compound, case, functional, shortest Zr-Cu distance from the solute [Å], Bader charge of the Zr solute [e], Voronoi volume of the Zr solute [Å³]
Zr at the Σ7 (321)[-111] symmetric tilt grain boundary in fcc Cu, "most stable site, one solute atom per 0.96 nm²", r²SCAN, 2.62, 1.62, 14.8